crystal & functional & remark & result \\
\hline
Ba₂ZnN₂(001)/Sb₂S₃(100) & r2SCAN+rVV10 with HSE06 band edges & - & VBO (Ba₂ZnN₂ relative to Sb₂S₃) 1.14 eV; CBO (Ba₂ZnN₂ relative to Sb₂S₃) 0.54 eV \\
ZnPS₃/phosphorene bilayer & r2SCAN+rVV10 with HSE06 band edges & - & CBO (ZnPS₃ relative to phosphorene) 0.499 eV \\
Ge/ZnS₀.₃₇₅Se₀.₃₁₂₅Te₀.₃₁₂₅ heterostructure, coherently strained to (110)-oriented GaAs & HSE06 + SOC & this method failed a lab check: barrier for electrons & CBO (ZnS₀.₃₇₅Se₀.₃₁₂₅Te₀.₃₁₂₅ relative to Ge) 0.143 eV \\
Al(111) on AlF3(10−10) (rhombohedral trifluoride structure) & r2SCAN+rVV10 with HSE06 band edges & - & n-type SBH 1.82 eV \\
YZn(100)/InSiTe₃(0001) & r2SCAN+rVV10 with HSE06 band edges & this method failed a lab check: a barrier's change between two metals on one substrate & n-type SBH 0.13 eV; p-type SBH 0.74 eV \\
HfNb/a-HfO₂ interface & DFT (r2SCAN) & a learned potential made the glass; this method failed a lab check: effective work function on HfO₂ & metal gate effective work function 3.570 eV \\
Pd(100)–monolayer PbI₂ interface & r2SCAN+rVV10 with HSE06 band edges & the sheet didn't stay whole; this method failed a lab check: a barrier's change between two contacts, against spectra & p-type SBH 1.632 eV \\
a-Ba₀.₈La₀.₂O₁.₁/4H-SiC & dielectric-dependent PBE0 & a learned potential made the glass & computed energy gap of the insulator 4.204 eV \\
I41/amd Sn(100) on P-4m2 InGaAs2(100) [zincblende (110)] & r2SCAN+rVV10 & this method failed a lab check: work of separation & work of separation per unit area 0.71 J m⁻² \\
Ag₂BaGeS₄(001) with a monoclinic ZrO₂(111̄) overlayer & r2SCAN+rVV10 & - & work of separation per unit area 0.61 J m⁻²; shortest nearest-neighbour distance across the interface 2.33 Å; interface dipole potential -0.01 eV \\
largely disordered Pt3Sr on amorphous ZrO2 with 7 O/nm² between them & DFT (r2SCAN) & a learned potential made the glass & work function Φ of the detached electrode 3.087 eV \\
a-Al₀.₆Ti₀.₄O₁.₇/InGaAs₂ & dielectric-dependent PBE0 & a learned potential made the glass; this method failed its lab check & computed energy gap of the insulator 5.853 eV \\
Bi₂GeTe₄(0001)/tetragonal GeO₂(100) & r2SCAN+rVV10 with HSE06 band edges & - & VBO (Bi₂GeTe₄ relative to GeO₂) 3.78 eV \\
Cmce Bi2TeO6(010) on P2/c Lu2WO6(100) & r2SCAN+rVV10 & - & work of separation per unit area 1.57 J m⁻²; shortest nearest-neighbour distance across the interface 2.10 Å; interface dipole potential 0.85 eV \\
InS(101) with a GaS(0001) overlayer & r2SCAN+rVV10 & - & work of separation per unit area 0.34 J m⁻²; shortest nearest-neighbour distance across the interface 3.29 Å; interface dipole potential -0.28 eV \\
ZnSnAs₂(100)/CdSnP₂(100), coincidence cell 2 & hybrid DFT (HSE06) & not checked against measurements & VBO (ZnSnAs₂ relative to CdSnP₂) 0.45 eV; CBO (ZnSnAs₂ relative to CdSnP₂) -0.10 eV \\
a-SiO₂/largely crystalline HfO₂ with a mixed AlO_x–YO_x layer (50% Al, 50% Y) & r2SCAN with HSE06's opening & a learned potential made the glass & computed band gap E_g of the slab 5.025 eV \\
AgAlTe₂(110) with a Cr(100) overlayer & r2SCAN+rVV10 & - & shortest nearest-neighbour distance across the interface 2.62 Å; interface dipole potential -0.52 eV \\
a-Sc₀.₈Er₀.₂O₁.₅/Si & dielectric-dependent PBE0 & a learned potential made the glass; this method failed its lab check; 4f levels left out & computed energy gap of the insulator 5.958 eV \\
Al0.3125Ga0.6875As0.0625Sb0.9375/In0.0625Al0.9375Sb on InP0.5625Sb0.4375(110) & HSE06 + SOC & - & CBO (In₀.₀₆₂₅Al₀.₉₃₇₅Sb relative to Al₀.₃₁₂₅Ga₀.₆₈₇₅As₀.₀₆₂₅Sb₀.₉₃₇₅) 0.418 eV; VBO (Al₀.₃₁₂₅Ga₀.₆₈₇₅As₀.₀₆₂₅Sb₀.₉₃₇₅ relative to In₀.₀₆₂₅Al₀.₉₃₇₅Sb) 0.273 eV; computed bandgap of Al₀.₃₁₂₅Ga₀.₆₈₇₅As₀.₀₆₂₅Sb₀.₉₃₇₅ 0.790 eV; computed bandgap of In₀.₀₆₂₅Al₀.₉₃₇₅Sb 1.480 eV \\
β-Ga2O3/β-AlGaO3 on β-Al0.25Ga1.75O3(001) & a dielectric-dependent hybrid + SOC & this method failed a lab check: barrier for holes & VBO (β-Ga₂O₃ relative to β-AlGaO₃) 0.137 eV \\
NbO/diamond(110) stack & DFT (r2SCAN) & - & interfacial energy γ 3.48 J m⁻² \\
I-42d CuAlSe2(110) on P-4m2 AlGaAs2(112) [zincblende (110)], fit 3 & r2SCAN+rVV10 & - & work of separation per unit interface area 1.43 J m⁻²; smallest atom-to-atom distance between the two slabs 2.34 Å; interface dipole energy 0.13 eV \\
Mo₂B/AlN(0001) stack & r2SCAN with HSE06 band edges & this method failed its lab check & n-type SBH 2.61 eV; p-type SBH 3.00 eV \\